{"formula": "NaCl-type lithium hydride", "case": "-2% strain applied along the [111] axis", "xc": "GW (G0W0@PBEsol)", "calculated bandgap [eV]": 4.71}
{"formula": "Ti2PtNiGe2", "sg": "P-4m2", "xc": "r2SCAN+rVV10", "calculated minimum direct band gap [eV]": 0.739}
{"formula": "CuGaSe2", "sg": "P3m1", "xc": "DFT (LDA)", "remark": "doubtful: it includes the strain energy of another functional's geometry", "enthalpy of formation [eV per atom]": -0.35, "measured": "CuGaSe2 (I-42d): formation enthalpy -316.6 kJ/mol"}
{"formula": "PbGe₃", "sg": "Cm, no. 8", "xc": "PBE+SOC", "remark": "doubtful: it includes the strain energy of another functional's geometry", "enthalpy of formation [eV per atom]": 0.17}
{"formula": "B₄NP₃", "sg": "R3m, no. 160", "xc": "BLYP", "orientationally averaged effective hole mass (harmonic average) [m0]": 0.342}
{"formula": "SiGa", "sg": "I-4m2", "xc": "DFT-r2SCAN", "a-axis lattice constant [Å]": 4.975, "cell length c [Å]": 2.717, "density ρ [g/cm3]": 4.829, "average nearest-neighbour interatomic distance [Å]": 2.579, "smallest separation between any gallium atom and another atom [Å]": 2.579}
{"formula": "K", "sg": "Fm-3m", "xc": "r2SCAN+D4", "calculated bandgap [eV]": 0.00, "measured": "K (phase not stated): band gap 0 eV (a metal, no gap)"}
{"formula": "KAgBr₂", "sg": "P3̄m1, no. 164", "case": "biaxial ε∥ = +0.75%, (0001) plane", "xc": "DFT-PBEsol", "a-axis lattice constant [Å]": 4.267, "cell length c [Å]": 7.189, "density ρ [g/cm3]": 4.493, "average nearest-neighbour interatomic distance [Å]": 2.970, "shortest K nearest-neighbour distance [Å]": 3.240, "longest K bond length in the first coordination shell [Å]": 3.595}
{"formula": "ordered MoS₁.₅Se₀.₅", "sg": "P3m1, no. 156", "case": "ε = -3% along [0001], all other strain components zero", "xc": "PBE+D3(BJ)", "electron effective mass m* [m0]": 0.55}
{"formula": "Ag₃Bi₂SbS₆", "sg": "P3̄m1, no. 164", "case": "pressure: 3 GPa", "xc": "RPBE+D3", "cell volume per atom [Å³/atom]": 21.2}
{"formula": "In₅PAs₂Sb₂", "sg": "R3m, no. 160", "case": "under biaxial strain of +3% in the (0001) plane, other dimensions fixed", "xc": "DFT-PBE", "average nearest-neighbour interatomic distance [Å]": 2.728, "shortest As nearest-neighbour distance [Å]": 2.697, "longest As bond length in the first coordination shell [Å]": 2.785}
{"formula": "Bi₃SbTe₆", "case": "freestanding sheet, +2% uniaxial strain along the shortest lattice vector", "xc": "HSE06@PBE", "calculated minimum direct band gap [eV]": 1.542}
{"formula": "gallium phosphide (GaP)", "sg": "R3̄m, no. 166", "xc": "HSE06+D3(BJ)", "calculated bandgap [eV]": 1.54, "measured": "GaP (zincblende, F-43m): band gap 2.25 eV (indirect)"}
{"formula": "MgCd2HgTe4", "sg": "Cm", "case": "+2.4% uniaxial strain along [001]", "xc": "DFT-PBEsol", "a-axis lattice constant [Å]": 15.07, "b [Å]": 4.540, "cell length c [Å]": 8.095, "density ρ [g/cm3]": 5.838, "average nearest-neighbour interatomic distance [Å]": 2.800, "shortest Te nearest-neighbour distance [Å]": 2.788}
{"formula": "rock-salt boron nitride", "xc": "GFN1-xTB (tight binding)", "energy relative to the P63/mmc phase [meV atom⁻¹]": 1696}
{"formula": "Ir2PtNiSi4", "sg": "Amm2", "case": "-3.6% biaxial strain in the (010) plane", "xc": "DFT-PBEsol", "density of states N(E) averaged over approximately EF ± 0.2 eV [states/eV per atom]": 0.396, "total energy per atom referenced to zero strain [meV atom⁻¹]": 17.64, "half-trace of the in-plane stress tensor (compression negative) [GPa]": -3.024}
{"formula": "cobalt aluminide (CoAl)", "sg": "R3̄m, no. 166", "xc": "DFT (LDA)", "cell volume per atom [Å³/atom]": 11.5}
{"formula": "GaB₅N₆", "sg": "P6̄2m, no. 189", "case": "biaxial ε∥ = -1.6%, (112̄0) plane", "xc": "SCAN", "remark": "doubtful", "electron effective mass m* [m0]": 0.70}
{"formula": "Lu₂AgGa", "sg": "P4/mmm, no. 123", "case": "pressure: 6 GPa", "xc": "DFT-PBEsol", "cell volume per atom [Å³/atom]": 19.6}
{"formula": "ThCN", "sg": "C2/m, no. 12", "xc": "DFT-r2SCAN", "cell volume per atom [Å³/atom]": 17.0}
{"formula": "MoGeSi", "sg": "Cmmm", "case": "-1.2% uniaxial strain along [001]", "xc": "revPBE", "calculated bandgap [eV]": 0.00}
{"formula": "Cs₂LaTa₂O₈", "sg": "P4/mmm, no. 123", "xc": "MACE-MPA-0 (machine-learned potential)", "cell volume per atom [Å³/atom]": 18.0}
{"formula": "rock-salt erbium arsenide", "xc": "TPSS", "remark": "not the ground state", "density of states N(E) averaged over approximately EF ± 0.2 eV [states/eV per atom]": 3.345, "average electron speed at the Fermi level [10⁵ m/s]": 0.512, "spin polarisation in the vicinity of the Fermi level [%]": -95.35, "max. atomic spin moment ms [μB]": 2.687}
{"formula": "Y2TiSiO7", "sg": "Cm", "xc": "MACE-MPA-0 (machine-learned potential)", "remark": "without LO-TO splitting", "highest Γ-point phonon frequency [cm-1]": 888}
{"formula": "InGaAlP₃", "sg": "P3m1, no. 156", "case": "cell parameters taken from InGaAlAs₃", "xc": "DFT-PBEsol", "electron effective mass m* [m0]": 0.06}
{"formula": "W₂Rh₂C", "sg": "R3̄m, no. 166", "case": "biaxial ε∥ = -2.25%, (0001) plane", "xc": "AM05", "calculated bandgap [eV]": 0.00}
{"formula": "Ba₂SrTi₃O₉", "sg": "P4/mmm, no. 123", "xc": "DFT-r2SCAN", "remark": "doubtful: it includes the strain energy of another functional's geometry", "enthalpy of formation [eV per atom]": -3.42}
{"formula": "NaAg₂PS₄", "sg": "P4̄2₁m, no. 113", "xc": "MACE-MPA-0+D3(BJ) (machine-learned potential)", "cell volume per atom [Å³/atom]": 22.2}
{"formula": "LiI", "sg": "Fm-3m", "xc": "GW (G0W0@PBE)", "calculated bandgap [eV]": 6.08, "measured": "band gap 6.0 eV"}
{"formula": "orthorhombic tridymite (silica)", "sg": "C222₁, no. 20", "xc": "DFT-PBEsol", "incompressibility [GPa]": 18, "measured": "SiO2 (amorphous, fused quartz): bulk modulus 36.4 GPa (ultrasonic)"}
{"formula": "Ga₆Te₃Se₂S", "case": "freestanding sheet", "xc": "HSE06@PBE", "remark": "doubtful", "IP [eV]": 5.96}
{"formula": "ordered Na₀.₇₅Li₀.₂₅Br", "sg": "P4̄3m, no. 215", "xc": "MACE-MPA-0 (machine-learned potential)", "cell volume per atom [Å³/atom]": 33.6}